Simulation summary

| Compound | Space group | Functional | Volume per atom [Å³ per atom] |
|---|---|---|---|
| orthorhombic PtAuSn8 | C222 | DFT (PBE) | 25 |
| monoclinic ordered Zr0.25Ti0.75O2 | C2/m | optB88-vdW | 11 |
| orthorhombic ordered Mg0.5Zn0.5O | Pmmn | DFT (PBEsol) | 10 |
| trigonal Zn3STe2 | P3m1 | MACE-MPA-0 (machine-learned potential) | 27 |
| monoclinic Ga3Te2Se | Cm | PET-OMat-S+D3(BJ) (machine-learned potential) | 28 |
| monoclinic ordered CdS0.5Se0.5 | Cm | DFT (PBE) | 28 |
| cubic CsRbPdBr6 | F-43m | DFT (PBEsol) | 32 |
| rhombohedral ScIn3O6 | R3 | MACE-MPA-0+D3(BJ) (machine-learned potential) | 13 |